Computed values

rev-vdW-DF2//r2SCAN+rVV10 gives the etch reaction MnCl2(s) + N2H4(g) → MnCl2(N2H4)(g) of MnCl2 (bulk) in R-3m (remark: only r2SCAN+rVV10 has a lab check's verdict) an overall ΔE per removed atom of 0.85 eV. rev-vdW-DF2//r2SCAN+rVV10 gives the reaction Zr* + 4 F* + SiH4(g) → Zr vacancy + ZrHF3(g) + SiH3F(g) at a top Zr atom (originally bonded to 6 F; already out on the surface, 6.4 Å from its lattice site) on fluorinated (-111) facet of m-ZrO2 carrying 18.0 F per square nanometre (in a rebuilt form of the surface, 1.33 nm² cell) (remark: r2SCAN+rVV10 missed its lab check on which materials etch; the surface has many rebuilt forms, and lower ones may exist; the surface is metastable, as it has a lower form) an overall ΔE per removed atom of 3.11 eV. HSE06-D3(BJ)//r2SCAN+rVV10 gives the reaction Ba* + 2 F* + PMe3(g) → Ba vacancy + BaF2(PMe3)(g) at a top Ba atom (originally bonded to 7 F) on BaF2 (111) surface (1.48 nm² cell) (remark: not checked against measurements) an overall ΔE per removed atom of 5.24 eV. rev-vdW-DF2//r2SCAN+rVV10 gives the reaction Ga* + 3 F* + CH3CN(g) → Ga vacancy + GaF3(CH3CN)(g) at a top Ga atom (originally bonded to 5 F) on GaF3(01-12) at its fivefold site (2.01 nm² cell) (remark: not checked against measurements) an overall ΔE per removed atom of 2.64 eV. RPBE//r2SCAN+rVV10 gives the reaction In* + 3 F* + 2 CF3COOH(g) → In vacancy + InF(CF3COO)2(g) + 2 HF(g) at a top In atom (originally bonded to 6 F) on InF3(01-12) (1.17 nm² cell) (remark: r2SCAN+rVV10 missed its lab check on which materials etch) an overall ΔE per removed atom of 2.77 eV. r2SCAN+rVV10 gives the reaction La* + 3 Cl* + 2 HCOOH(g) → La vacancy + LaCl(HCOO)2(g) + 2 HCl(g) at a top La atom (originally bonded to 8 Cl) on LaCl3 (10-10) surface (1.96 nm² cell) (remark: this method missed its lab check on which materials etch) an overall ΔE per removed atom of 4.58 eV. rev-vdW-DF2//r2SCAN+rVV10 predicts that the reaction Pb* + 2 F* + 2 SiCl4(g) → Pb vacancy + PbCl2(g) + 2 SiFCl3(g) at a top Pb atom (originally bonded to 7 F) on β-PbF2(111) (1.35 nm² cell) (remark: r2SCAN+rVV10 missed its lab check on which materials etch; may include a rearrangement of the surface; the vacancy's form may be peculiar to r2SCAN+rVV10) has an overall ΔE per removed atom of 1.58 eV. rev-vdW-DF2//r2SCAN+rVV10 gives the reaction Ni* + 2 F* + CH3OH(g) → Ni vacancy + NiF(OCH3)(g) + HF(g) at a top Ni atom (originally bonded to 5 F) on NiF2 (110) surface (1.20 nm² cell) (remark: r2SCAN+rVV10 missed its lab check on which materials etch) an overall ΔE per removed atom of 3.91 eV.